First-principles data

At the r2SCAN+rVV10 level, the reaction PH3(g) → PH2* + H* (dissociative adsorption) at the two atoms of one dimer (bare Ge and bare Ge) on clean Si(001)-2×1 (2.36 nm² cell) (remark: this method missed its lab check on barriers; the adsorbed state is at another site) shows an activation barrier relative to the adsorbed state of 1.06 eV.
According to ωB97M-V//r2SCAN+rVV10, the reaction Ge2H6(g) → GeH3* + GeH3* (dissociative adsorption; GeH3 goes to the Ge atom and GeH3 to the Si atom) at the two atoms of one dimer (bare Si and bare Ge) on otherwise H-covered Si0.75Ge0.25(001)-2×1, strained to the lattice of Si (−1.0%) (2.36 nm² cell) (remark: r2SCAN+rVV10 missed its lab check on barriers; one random arrangement of the alloy) has an activation barrier relative to the adsorbed state of 1.01 eV, a ΔETS with reactants at infinite separation as reference of 0.32 eV and an overall reaction barrier, maximum energy rise from any state to a subsequent state of 1.01 eV.
At the r2SCAN+rVV10 level, the reaction TiCl3* → TiCl2* + Cl* (further dissociation; following TiCl4 → TiCl3* + Cl*; the grafted Ti is bonded to three Ru of the surface) on uncovered Ru(0001) surface (A = 1.01 nm² per surface cell) (remark: not checked against measurements; a higher saddle may lie on the way; the saddle covers only a later part of the step) shows an Ea from the start of the path of 0.16 eV, a reverse barrier of 0.25 eV and an overall reaction barrier, maximum energy rise from any state to a subsequent state of 0.16 eV.
At the RPBE//r2SCAN+rVV10 level, the reaction Cl* + H* → HCl(g) (recombinative desorption) at an atom of a step's edge and a top atom bonded to it (C-Cl and Si-H) on otherwise H-covered 4H-SiC(0001) with bilayer steps (2.62 nm² cell) (remark: r2SCAN+rVV10 missed its lab check on barriers; a higher saddle may lie on the way; a lower path may exist; other bonds change too; the saddle covers only part of the step; the surface rearranged as it relaxed) shows a forward reaction barrier, Ea,fwd of 2.32 eV and an overall energy barrier including desorption (largest rise from any state to a later one) of 3.37 eV.
At the ωB97M-V//r2SCAN+rVV10 level, the reaction O-SiMe3* + O → O-SiMe2(CH2)* + OH (hydrogen abstraction by a radical; following O-H* + SiMe3(NMe2) → O-SiMe3* + HNMe2; the grafted Si is bonded to one O of the surface) on α-cristobalite SiO2(101) with single silanols (one OH per surface Si) at 4.9 per nm² (A = 1.63 nm² per surface cell) (remark: not checked against measurements) shows an activation barrier relative to the adsorbed state of 0.31 eV, a ΔETS with reactants at infinite separation as reference of 0.33 eV, a barrier for the back reaction of the adsorbed products of 0.42 eV and an overall energy barrier including desorption (largest rise from any state to a later one) of 0.33 eV.
According to rev-vdW-DF2 on r2SCAN+rVV10 geometries, the reaction Si-N + NH3 → Si-NH2 + H-N of one molecule with one Si-N bond in amorphous-phase Si3N4 (one representative bond, d(Si–N) = 1.74 Å, forming ∠Si–N–Si = 109° and 130°, attacked Si bound to 4 N, leaving N to 3 Si) (remark: barely checked against measurements; a learned potential made the glass; other bonds change too; probably about 0.2 eV too low, to judge by coupled cluster on molecules; includes the molecule's move from another atom, where it may react more easily; the attacked bond doesn't fully break; a higher saddle may lie on the way) has an activation energy relative to the molecule's lowest-energy state next to the bond of 1.28 eV.
At the RPBE//r2SCAN+rVV10 level, the reaction Cl* + H* → HCl(g) (recombinative desorption) at the two atoms of one dimer (Ge-Cl and Ge-H) on otherwise clean Ge(001)-2×1, strained by +1.5% in its plane (2.64 nm² cell) (remark: r2SCAN+rVV10 missed its lab check on barriers) shows a forward reaction barrier, Ea,fwd of 1.38 eV, a barrier for the back reaction of the adsorbed products of 0.04 eV and an overall energy barrier including desorption (largest rise from any state to a later one) of 1.38 eV.
According to ωB97M-V//r2SCAN+rVV10, the reaction Ge2H6(g) + H* → GeH3* + GeH4(g) (exchange with a surface group; the molecule's Ge atom gives one of its own H atoms to the leaving group, and takes the surface's) at a surface Si atom on H-covered Si(001)-2×1, strained by −1.5% in its plane (2.29 nm² cell) (remark: not checked against measurements) has an activation barrier relative to the adsorbed state of 1.91 eV, a ΔETS with reactants at infinite separation as reference of 1.45 eV, a barrier for the back reaction of the adsorbed products of 1.81 eV and an overall energy barrier including desorption (largest rise from any state to a later one) of 1.91 eV.
According to rev-vdW-DF2//r2SCAN+rVV10, the reaction N2H4(g) + H* → N2H3* + H2(g) (exchange with a surface group; the molecule's H atom bonds to the surface group's H atom, and the rest of the molecule stays on the surface) at a surface Ga atom on otherwise uncovered (10-10) surface of GaN (A = 1.32 nm² per surface cell) (remark: not checked against measurements; the barrier may be largely the molecule's release from another site) has an activation barrier relative to the adsorbed state of 2.05 eV, a ΔETS with reactants at infinite separation as reference of 0.04 eV and a barrier for the back reaction of the adsorbed products of 1.27 eV.
At the rev-vdW-DF2//r2SCAN+rVV10 level, the reaction O-Hf(C5H5)(NMe2)2* + H2O → O-Hf(C5H5)(NMe2)(OH)* + HNMe2 (co-reactant's ligand exchange; following O-H* + HfCp(NMe2)3 → O-Hf(C5H5)(NMe2)2* + HNMe2; the grafted Hf is bonded to two O of the surface) on hydroxylated monoclinic HfO2(-111) surface with terminal and bridging OH densities of 2.3 and 2.3 nm⁻², respectively (A = 1.31 nm² per surface cell) (remark: r2SCAN+rVV10 missed its lab check on barriers; a higher saddle may lie on the way; the barrier may be largely the molecule's release from another site) shows an activation barrier relative to the adsorbed state of 1.99 eV, a ΔETS with reactants at infinite separation as reference of 0.81 eV and a barrier for the back reaction of the adsorbed products of 0.84 eV.
According to r2SCAN+rVV10, the reaction N-H* + Mo(NMe2)4 → N-Mo(NMe2)3* + HNMe2 (Mo(NMe2)4 = tetrakis(dimethylamido)molybdenum) on NH2/NH3-terminated AlN(0001), with NH2 on 3/4 and NH3 on 1/4 of the topmost Al atoms (A = 1.00 nm² per cell) (remark: this method missed its lab check on barriers; a lower path may exist; crowded by its periodic images; its electronic state is in doubt; the polar slab has an unscreened field) has an activation energy from the adsorbed state of 1.49 eV and a ΔE‡ relative to the separated reactants of 0.82 eV.
At the rev-vdW-DF2//r2SCAN+rVV10 level, the reaction O-H* + Mo(NtBu)2(NMe2)2 → O-Mo(NtBu)2(NMe2)* + HNMe2 (Mo(NtBu)2(NMe2)2 = bis(tert-butylimido)bis(dimethylamido)molybdenum) on Cu2O(100) with 5.6 bridging OH per nm² (a model of copper's native oxide) (1.43 nm² cell) (remark: r2SCAN+rVV10 missed its lab check on barriers) shows an activation energy from the adsorbed state of 0.40 eV and a ΔE‡ relative to the separated reactants of -0.62 eV.